First-principles data

rhombohedral Co2K2O5 in R-3m, No. 166 was studied in r2SCAN+U, where its volume equals 16.0 A^3/atom.
triclinic Fe5Li9O14 in P1, No. 1 was studied in r2SCAN+U, where its maximum local moment m_max equals 3.70 Bohr magnetons, its magnetization equals 0.12 T and its magnetic energy difference ΔE = E_other − EFM (lowest-energy other order) equals -145 meV per magnetic atom.
BaCl2·2H2O in C2/c was studied in HSE06, where its calculated min. direct gap equals 6.66 eV.
Ba3Sb2 in P-3m1 was studied in PBE, where its formation energy equals -1.05 eV per atom. Experiment gives Ba3Sb2 (phase not stated) a formation enthalpy of -175 kcal/mol (298 K).
monoclinic Cr2CoNaO8 in C2/m, No. 12 was studied in r2SCAN, where its magnetic moment equals 0.00 μB per atom.
Within HSE06, CsLiHgS2 in I-4m2 is found to have a calculated energy gap of 2.27 eV.
Within r2SCAN+rVV10, MnGaI in P-3m1 is found to have a volume of 24.8 A^3/atom.
monoclinic SnRbF3 in P21/m, No. 11 was studied in rev-vdW-DF2, where its D_calc equals 3.96 g cm⁻³ and its energy relative to competing phases equals 10 meV per atom.
Within r2SCAN, cubic Pd2TmSb in Fm-3m, No. 225 (remark: 4f moments left out) is found to have a magnetic moment of 0.00 μB per atom.
triclinic Al2BeMgLi4Na2S8 in P1, No. 1 (treated as non-magnetic) was studied in r2SCANh, where its volume equals 20.1 A^3/atom.
Within r2SCAN, monoclinic Ti3Sr2O8 in C2/m, No. 12 is found to have a volume of 13.3 A^3/atom.
Within r2SCAN+D4, GaSbO3 in R-3 is found to have a volume of 14.7 A^3/atom.